Simulation summary

pristine Mo(110), reaction [O]* + MoCl5 → Cl* + [O]MoCl4* at a full inhibitor layer of pivalic acid (bound by tBuCOOH → C5H9O* + O* + ½ H2; 2.6 per nm²), supercell area 1.54 nm², p_gas = 10 Pa | transition-state theory on rev-vdW-DF2//r2SCAN+rVV10 (remark: not checked against measurements; from a constrained structure, not a true saddle; other bonds change too; the adsorbed precursor is ionized, so this holds only at about one per cell; the product can fall back, so it assumes a further step that takes 1 s; the rate leaves out the wait in a deeper state, so may be far too fast; the top may be a constrained point on the way into the layer; with estimated vibrations) | log10 of net reaction events per site per second at 250 °C, disregarding competing reactions -3.3 | log10 of net reaction events per site per second at 400 °C, disregarding competing reactions -5.8 | log10 of net reaction events per site per second at 550 °C, disregarding competing reactions -7.3
Ga-Zn-O in the amorphous phase (Ga:Zn at. ratio 1:5), O atom (neighbours Zn at 1.92 Å (which has 3 O), Zn at 1.93 Å (3 O), Zn at 1.93 Å (4 O), Zn at 2.28 Å (4 O); 3.29 Å from the defect) at an O vacancy (charge +1; the missing O was bonded to 4 Zn; nearest metals Zn at 1.8 Å, Zn at 2.3 Å, Zn at 2.5 Å, Zn at 2.7 Å and Zn at 3.1 Å) | r²SCAN (remark: a learned potential made the glass; it may ionize in a larger cell; this form is never the stable one in HSE06) | l = 0 component of the spin population in the atom's PAW augmentation sphere 0.004 electrons | p-projected spin density integrated over the atomic PAW sphere 0.030 electrons
NaSnS2 (space group R-3m), r2SCAN lattice parameters and atomic positions | r2SCAN + SOC (remark: the lattice has imaginary phonons at 295 K in one or more functionals) | ballistic conductance per unit area across the (0001) plane 0.255 ×10¹⁵ S/m² | ballistic conductance per unit area across the (10-10) plane 0.416 ×10¹⁵ S/m² | ballistic conductance per unit area across the (11-20) plane 0.419 ×10¹⁵ S/m² | ballistic conductance per unit area across the (10-11) plane 0.409 ×10¹⁵ S/m²
polar orthorhombic (Pca21) HfO2 with uncompensated vacancies on 3.12% of the O sites, (111) film at -2% biaxial strain, Hf32O62 cell, uniform polarization reversal with the polar and spacer layers swapping roles | GGA-PBEsol (remark: not checked against measurements) | energy barrier for polarization reversal 64.9 meV per formula unit | energy of the polarization-reversed state with respect to the starting state, for a fixed dopant arrangement 11.0 meV per formula unit | half the switched polarization along c 59.3 μC/cm²
Th solute at the Σ3 (112)[1-10] STGB in fcc Ir, substitutional at the most compressed Ir site, one solute per 0.72 nm² | r²SCAN (remark: this method missed its lab check) | E_seg vs. substitutional solute in bulk Ir (E_seg < 0: segregation favored) 0.07 eV
gas-phase reaction Ta(OEt)5 + H2 → TaH(OEt)4 + EtOH | ωB97M-V//PBE0-D3(BJ) (remark: not checked against measurements; the saddle lies below the separated products) | HTS − ΣH(separated reactants) at 298 K, one step 113.5 kJ mol⁻¹ | one-step Gibbs free energy barrier at 298 K and 1 bar relative to the separated reactants 151 kJ mol⁻¹ | one-step Gibbs free energy barrier at 500 K and 1 bar relative to the separated reactants 177 kJ mol⁻¹ | one-step Gibbs free energy barrier at 700 K and 1 bar relative to the separated reactants 204 kJ mol⁻¹
gaseous RhF5⁺, quartet, cation of: rhodium pentafluoride | ωB97X-D3(BJ) | min. Rh-F distance (centre to ligand) 1.757 angstrom | longest Rh–F distance from the central atom to a ligand 1.785 angstrom | θ_min(F–Rh–F) 89 deg | largest angle subtended at Rh by two F atoms 164 deg
amorphous InGaZnO4 of low density (5.53 g/cm³), Ga atom (bonded to 4 O; 1.80 Å from the defect) at an O vacancy (charge +2; the missing O was bonded to 1 In, 1 Ga and 1 Zn; nearest metals Ga at 1.8 Å, Zn at 1.8 Å, In at 2.2 Å, Zn at 2.8 Å and Zn at 3.3 Å) | r²SCAN (remark: such values missed their lab check; a learned potential made the glass) | ⁷¹Ga quadrupole coupling constant (C_Q) 12.5 MHz | asymmetry parameter of the nuclear quadrupole interaction 0.71
[SnF(OH)(H2O)2] in water, disphenoidal, singlet | ωB97M-V/SMD//B3LYP-D4 with no outer waters | Sn–F Wiberg bond index 0.48 | Sn–OH Wiberg bond index 0.63 | Wiberg bond index for Sn–O(aqua) 0.20
In-Ga-O in the amorphous phase (In:Ga at. ratio 1:1), O atom (bonded to 1 In and 2 Ga at 1.87 to 2.29 Å), sample 3, generated by quenching, no defect introduced | HSE06 on r2SCAN geometries (remark: such values missed their lab check; a learned potential made the glass) | ¹⁷O quadrupolar coupling constant C_Q 5.67 MHz
gaseous FeF2(CO)4, name: tetracarbonyldifluoroiron | ωB97X-D3(BJ) (remark: a ground state's spin is unsure) | iron–fluorine distance (centre to ligand) 1.880 angstrom | min. Fe-C distance (centre to ligand) 1.850 angstrom | longest Fe–C distance from the central atom to a ligand 1.898 angstrom | θ_min(C–Fe–C) 96 deg | largest angle subtended at Fe by two C atoms 162 deg | smallest ∠(C–Fe–F) 84 deg
otherwise H-passivated (110) surface of Si, band of the bend of GeH bonded to Ge and two Si (2 modes per cell) at the reacting site before the step Cl* + H* → HCl(g) (at two bonded surface atoms (Ge-Cl and Ge-H)), 1.3 nm² surface cell | r2SCAN+rVV10 | ω_harm (intensity-weighted mean) 575 cm⁻¹ | vibrational wavenumber in the harmonic approximation with hydrogen exchanged for deuterium 412 cm⁻¹
initially bare RuAl(110), after adsorbing 8.0 Br per nm², removal of one surface atom as AlBr3(g), 1.00 nm² cell | RPBE//r2SCAN+rVV10 (remark: not checked against measurements; an upper bound; r2SCAN+rVV10's magnetism here may be an artefact) | energy cost of removal at the easiest site found, with any ligands abstracted from the surface 1.97 eV
Cu single atom on pristine 1T-phase HfS2 monolayer, free-standing | HSE06+rVV10 on r2SCAN+rVV10 geometries (remark: the same calculation in r2SCAN+rVV10 missed its lab check; may not be converged) | energy of the transition state for crossing the sheet, with the free atom as zero 0.39 eV
gaseous AlBr2I, 10 Pa in 100 Pa of N2 | unimolecular rate theory on ωB97M(2)//PBE0-D3(BJ) (remark: the same calculation in ωB97M-V missed its lab check on main-group rates) | upper bound on the total one-step unimolecular decomposition rate constant, as log10(k/s⁻¹), at 100 °C -32.0 | upper bound on the total one-step unimolecular decomposition rate constant, as log10(k/s⁻¹), at 200 °C -22.6 | upper bound on the total one-step unimolecular decomposition rate constant, as log10(k/s⁻¹), at 300 °C -16.6 | upper bound on the total one-step unimolecular decomposition rate constant, as log10(k/s⁻¹), at 400 °C -12.4
Ir(CH3C(O)CHC(CH2)O)(CO)2/IrAl(110) (Al/Ir-terminated) | rev-vdW-DF2 | minimum bond length from adsorbed-species iridium to surface aluminum 2.43 angstrom | nearest-neighbor distance from adsorbate Ir to surface Ir 2.66 angstrom | minimum bond length from adsorbed-species carbon to surface iridium 2.04 angstrom | minimum bond length from adsorbed-species carbon to surface aluminum 2.51 angstrom | minimum bond length from adsorbed-species oxygen to surface aluminum 1.85 angstrom | longest C–C bond in the adsorbed species 1.50 angstrom